We ran PBE+D2 on B1-molybdenum mononitride and found that its DOS near E_F (about ±0.2 eV) is 0.857 states/eV per atom and its average Fermi velocity is 5.926 10⁵ m/s. We ran WC on Al1 W1 (Cmcm) and found that its DOS near E_F (about ±0.2 eV) is 0.620 states/eV per atom and its average Fermi velocity is 3.935 10⁵ m/s. When CoPtGeSi (P21) (+2.4% uniaxial strain along [100]) is calculated with AM05, the DOS near E_F (about ±0.2 eV) is 0.548 states/eV per atom. We ran DFT (PBE) on As3 Cu1 Mg4 (P-6m2) and found that its DOS near E_F (about ±0.2 eV) is 0.165 states/eV per atom. When In5AgTe3 (P-62m) is calculated with RPBE, the DOS near E_F (about ±0.2 eV) is 0.365 states/eV per atom. We ran DFT (PBE) on L21 TiFe2Sn (+0.5% biaxial strain in the (001) plane) (remark: doubtful) and found that its DOS near E_F (about ±0.2 eV) is 0.132 states/eV per atom. When L12-ordered PtFe3 is calculated with DFT (LDA), the DOS near E_F (about ±0.2 eV) is 1.425 states/eV per atom, the average Fermi velocity is 2.907 10⁵ m/s, the spin polarisation of the electronic states near the Fermi level is -0.40 % and the maximum spin magnetic moment on a single atom is 2.349 μ_B. Experiment gives it an ordered moment of 2.7 μB (ordered fcc, for Fe). When Ag1 Cu1 Ga1 (R3m) is calculated with DFT (PBEsol) (remark: doubtful), the DOS near E_F (about ±0.2 eV) is 0.304 states/eV per atom.